Simulation summary

At the LAK on r2SCAN geometries level, an H atom (neighbours In at 1.84 Å (which has 5 O), In at 2.30 Å (5 O); nearest O at 2.63 and 2.67 Å) at interstitial H (charge -1; as H on metal; nearest metals In at 1.8 Å, In at 2.3 Å, Ga at 3.2 Å, Zn at 3.5 Å and Ga at 3.5 Å) in a-InGaZnO4 at a low density of 5.53 g/cm³ (remark: such values missed their lab check, which had only other elements; a learned potential made the glass; usually not the lowest form at this charge) shows a ²H quadrupole coupling constant C_Q of 0.041 MHz and an EFG asymmetry parameter η of 0.38.